DFT results

bulk GaSb (F-43m) in which Mg substitutes for 6.25% of the Ga (N_Mg = 1.1×10²¹ cm⁻³), periodic array of neutral dopants, at the undoped r2SCAN+rVV10 lattice, no spin-orbit coupling
functional: r2SCAN
remark: not checked against measurements
energy of the L-point electron valley measured from the conduction-band edge, without doping: 0.195 eV
L-valley energy shift with respect to the CB edge due to doping: -0.046 eV
position of the conduction band's Δ minimum (k = 0.81 ΓX) with respect to E_c before doping: 0.559 eV
energy shift upon doping of the conduction valley at 0.81 of the Γ–X distance, measured from the band edge: -0.067 eV

W substituting for Al at the Σ5 (310)[001] symmetric tilt grain boundary in θ-CuAl2, 2.2 solute atoms per nm²
functional: r2SCAN
remark: may include another fault beside the boundary
shortest W–Al interatomic distance: 2.61 Å
shortest W–Cu interatomic distance: 2.72 Å
Q_Bader of solute W: -2.26 e
grain boundary expansion relative to the clean boundary, measured along the boundary normal: -0.01 Å

initially bare 4H-SiC(112̄0) after adsorption of 22.4 H per nm², removal of one surface atom as SiH3(g), 1.07 nm² cell
functional: RPBE//r2SCAN+rVV10
remark: not checked against measurements; a rebuilt layer, which a real surface needn't reach; an upper bound
minimum removal energy over the sites sampled, any ligands coming from the surface: 2.72 eV

free-standing (101)-oriented anatase TiO₂ film (I41/amd, 6 cation layers thick), 2×1 cell, bare, doped with 1 La for Ti and 1 interstitial H per 39 Å² cell, dopants in the second cation layer
functional: r2SCAN on r2SCAN+rVV10 geometries
remark: not checked against measurements
solution energy (taking up hexagonal La2O3 and H2O and giving off rutile TiO2): 1.297 eV per La
change in E_vac(dopant side) − E_vac(far side) due to doping: -0.18 eV

otherwise H-terminated Si(111), band of the umbrella of SiH3 bonded to Si (one mode per cell) at the reacting site after the step SiH4(g) → SiH3* + H* (at two neighbouring top atoms (bare Si and bare Si)), 1.2 nm² cell
functional: rev-vdW-DF2
remark: not checked against measurements; the product may have lower forms
infrared intensity per cell for polarization perpendicular to the surface: 100 km/mol

molybdenum disilicide (MoSi₂) (space group I4/mmm), free-standing (101) nanofilm (thickness 1.19 nm), 12 atomic layers, both faces Si-terminated and cut 0.99 Å above the next Mo layer, with 7.4 H atoms/nm² adsorbed in an ordered layer on the top face, 300 K, current along [1-1-1]
functional: RPBE on rescaled r2SCAN geometries
remark: not checked against measurements
width-normalized ballistic conductance at ΔE_F = -0.2 eV: 4.11 G₀/nm
width-normalized ballistic conductance at ΔE_F = -0.1 eV: 4.28 G₀/nm
width-normalized ballistic conductance at ΔE_F = +0.1 eV: 4.17 G₀/nm
width-normalized ballistic conductance at ΔE_F = +0.2 eV: 4.02 G₀/nm

reaction AlH(EtCp)* → AlH* + (EtCp)* on Al-terminated NiAl(100)
functional: rev-vdW-DF2
remark: this method puts whole depositions too far uphill; an adsorbate's ring lies on the surface, and has nearly left its metal
reaction energy for separately adsorbed reactants and products: -0.76 eV

hydroxylated monoclinic HfO2(-111), with 2.3 terminal OH and 2.3 bridging OH per nm², band of the Ti-Cl stretch of Cl bonded to Ti (mixed with the antisymmetric Hf-O stretch of O bonded to three Hf and Ti; antisymmetric Hf-O stretch of OH bonded to two Hf; one mode per cell) at the reacting site after the step O-H* + TiCl4 → O-TiCl3* + HCl, 1.3 nm² cell
functional: rev-vdW-DF2
remark: the product may have lower forms
⟨d⟩ of the stretching bonds: 2.241 Å

amorphous phase of In-Ga-Zn-O with 10:1:1 cation stoichiometry, O atom (bonded to 2 In, 1 Ga and 1 Zn; 3.03 Å from the defect) at an O vacancy (charge 0; the missing O was bonded to 2 In and 1 Ga; nearest metals In at 1.7 Å, Ga at 1.8 Å, In at 2.6 Å, Zn at 3.7 Å and Ga at 3.8 Å)
functional: LAK on r2SCAN geometries
remark: such values missed their lab check; a learned potential made the glass
¹⁷O QCC (C_Q): -1.58 MHz

aluminum nitride (AlN), S–Ca defect pair (S_{N}–Ca_{Al}), charge +1, spin 1/2, about Cs symmetry, nucleus: Al with 4 N at 1.85 to 1.97 Å, 1.97 Å from the atom with the most spin
functional: PBEsol on HSE06 geometries
aluminum-27 nuclear quadrupole coupling eQV_zz/h: 9.33 MHz
Voronoi spin population of the atom: 0.001 electrons

Ta₃N₅ with an amorphous structure, one triplet O2 molecule, at one cell's lowest site, centred 1.89 Å from the nearest atom of the undisturbed glass, closest contact O to N 2.27 Å
functional: r2SCAN on r2SCAN+rVV10 geometries
remark: not checked against measurements; a learned potential made the glass; bonds of the glass change; the search can miss sites where the gas takes an electron or reacts; for the intact gas, which may also react with the glass; the gas is partly an ion, which semilocal DFT favours; some of the gas's spin passes to the glass
insertion energy (from the gas phase, negative when bound): 1.08 eV

amorphous phase of In-Ga-Zn-O with 2:3:1 cation stoichiometry, In atom (bonded to 6 O; 2.62 Å from the defect) at interstitial H (charge +1; as a hydroxyl; nearest metals Ga at 2.3 Å, Ga at 2.6 Å, In at 2.6 Å, In at 3.0 Å and Ga at 3.0 Å)
functional: r2SCAN
remark: such values missed their lab check, which had only other elements; a learned potential made the glass
indium-115 quadrupolar coupling C_Q: -332 MHz
EFG tensor asymmetry: 0.43